Computed values

bare Al(111), ordered monolayer of the amine C12H27N (R-NH2 → RNH2*, R = dodecyl), 4.15 molecules per nm², 2 per cell / r2SCAN+rVV10 on rev-vdW-DF2 geometries (remark: this kind of calculation missed its lab check; such changes were mostly too negative; a thicker slab binds a little more weakly; its size may be too small, as electrons may leak into the layer) / ΔΦ -2.63 eV
adsorbate-free wurtzite-structure ZnO(101̄0), ordered monolayer of the sulfonic acid C18H38O3S (R-SO3H → RSO3* + H*, R = octadecyl, H* on a surface anion), 2.98 molecules per square nanometre, with 1 in the computational cell / r2SCAN+rVV10 on rev-vdW-DF2 geometries (remark: this kind of calculation missed its lab check; such changes were mostly too negative) / work function change upon coating (vacuum level shift, no band bending) 0.10 eV
clean Rh(111), ordered monolayer of the carboxylic acid C11H5F17O2 (R-COOH → RCOO* + ½ H2, R = 1H,1H,2H,2H-perfluorodecyl), 2.68 molecules per square nanometre, with 1 in the computational cell / optB88-vdW on rev-vdW-DF2 geometries (remark: this kind of calculation missed its lab check; such changes were mostly too negative; noisy by about 0.05 eV) / ΔΦ -0.80 eV
clean Ta(110), ordered monolayer of the carboxylic acid C7H6O2 (R-COOH → RCOO* + ½ H2, R = phenyl), 4.35 molecules per square nanometre, with 2 in the computational cell / r2SCAN+rVV10 on rev-vdW-DF2 geometries (remark: this kind of calculation missed its lab check; such changes were mostly too negative; a carboxylate has bent over, and binds through its carbon too) / ΔΦ -1.29 eV
clean Au(111), ordered monolayer of the phosphonic acid C4H11O3P (R-PO(OH)2 → RPO3* + H2, R = butyl), 3.43 molecules per square nanometre, with 1 in the computational cell / rev-vdW-DF2 (remark: this kind of calculation missed its lab check; such changes were mostly too negative; without the herringbone reconstruction) / ΔΦ 0.23 eV
clean Ag(111), ordered monolayer of the carboxylic acid C7H6O2 (R-COOH → RCOO* + ½ H2, R = phenyl), 3.97 molecules per square nanometre, with 2 in the computational cell / BEEF-vdW on rev-vdW-DF2 geometries (remark: this kind of calculation missed its lab check; such changes were mostly too negative) / ΔΦ -0.35 eV